First-principles data

[HSE06+D3(BJ)] Hf2ZrNb2S10 (space group P3m1, no. 156), point defect v(S)^× (site 9 of 10), 45-atom cell, from the pure elements (remark: doubtful: it includes the strain energy of another functional's geometry): formation energy = 2.03 eV
[DFT-PBEsol] Y2PtPd5 (space group Pbam, no. 55), point defect Pt(Y)^×, 32-atom cell, from the pure elements: formation energy = 3.72 eV